DFT results

H_O (one H on an O site) in amorphous In-Sn-Zn oxide with In:Sn:Zn = 4:1:1, mean across sites by HSE06 (remark: a learned potential made the glass; not checked against measurements) → reaction energy per H atom for vacancy filling by H₂ gas (negative if favourable), vacancy charge 0 empty and +1 filled, E_F at the conduction band minimum -0.57 eV, reaction energy per H atom for vacancy filling by H₂ gas (negative if favourable), vacancy charge +2 empty and +1 filled, E_F at the conduction band minimum 0.16 eV
O vacancy occupied by two H in amorphous Ga-Zn oxide with Ga:Zn = 1:5, mean across sites by r2SCAN (remark: a learned potential made the glass; not checked against measurements) → reaction energy per H atom for vacancy filling by H₂ gas (negative if favourable), vacancy charge 0 empty and 0 filled, E_F at the conduction band minimum -0.14 eV, reaction energy per H atom for vacancy filling by H₂ gas (negative if favourable), vacancy charge +2 empty and 0 filled, E_F at the conduction band minimum -0.29 eV
H_O (one H on an O site) in amorphous In-Ga-Mg oxide with In:Ga:Mg = 1:1:1, mean across sites by HSE06 (relaxed in HSE06) (remark: a learned potential made the glass; not checked against measurements) → reaction energy per H atom for vacancy filling by H₂ gas (negative if favourable), vacancy charge 0 empty and +1 filled, E_F at the conduction band minimum 0.22 eV, reaction energy per H atom for vacancy filling by H₂ gas (negative if favourable), vacancy charge +2 empty and +1 filled, E_F at the conduction band minimum -1.00 eV